Simulation summary

compound & symmetry & case & method & remark & result & experiment \\
\hline
Pd4S & P-421c & - & DFT (r2SCAN) & - & ΔH$_{f}$ -0.21 eV atom⁻¹ & formation enthalpy = -67 kJ/mol (298 K) \\
Hf$_{2}$Ni$_{4}$ZnGa & P$\bar{3}$1m & - & DFT (PBEsol) & - & cell volume per atom 13.8 Å³ per atom & - \\
Cd$_{4}$S$_{3}$Te & Cmmm & - & PET-MAD-S 1.6 (machine-learned potential) & without LO-TO splitting & highest Γ-point phonon frequency 239 cm-1 & - \\
Mn3Al2Si & Cmmm & - & hybrid DFT (HSE06) & doubtful & polycrystalline shear modulus in the Voigt-Reuss-Hill approximation 59.99 GPa; VRH Young's modulus 142.8 GPa; Hill-averaged Poisson ratio 0.190; longitudinal sound velocity v$_{l}$ (polycrystalline) 5.799 km/s; S-wave velocity of the polycrystalline material 3.587 km/s; elastic-constant Debye temperature T$_{D}$ 481.3 K & - \\
Ba3SiF2 & Immm & - & DFT (r2SCAN) & - & DOS within ~0.2 eV of E$_{F}$ 0.274 states/eV per atom & - \\
Au$_{2}$Co$_{2}$TeO$_{6}$ & C2/m & - & optB86b-vdW+SOC & - & DOS within ~0.4 eV of E$_{F}$ 0.552 states/eV per atom; maximum spin magnetic moment on a single atom 2.522 μB; largest single-atom μ$_{orb}$ (magnitude) 0.217 μB & - \\
Co$_{3}$Ga$_{2}$In$_{2}$ & R$\bar{3}$m & (10$\bar{1}$0) plane strained biaxially by -0.75% & PET-OMat-S (machine-learned potential) & - & total energy per atom referenced to zero strain 1.047 meV atom⁻¹; mean in-plane stress σ$_{∥}$ (positive = tensile) -1.401 GPa & - \\
TaWIrRh$_{5}$ & Amm2 & - & r²SCAN+rVV10 & - & DOS within ~0.2 eV of E$_{F}$ 0.548 states/eV per atom & - \\
Li$_{4}$Ag$_{3}$ & I4/mmm & - & PET-OMAD-S (machine-learned potential) & - & C11 40.13 GPa; C12 42.25 GPa; C13 31.25 GPa; C33 46.65 GPa; C44 28.03 GPa & - \\
ZrNiAs & Cmcm & - & HSE06+D3(BJ) & - & theoretical energy band gap 0.00 eV & - \\
brannerite-type zinc metavanadate & - & - & DFT (r2SCAN) & doubtful & electron effective mass m* 1.70 m_e & - \\
ScTiRu & Pmmm & - & PET-OMat-S (machine-learned potential) & - & lowest zone-center optical phonon frequency (negative if imaginary) 88.05 cm-1 & - \\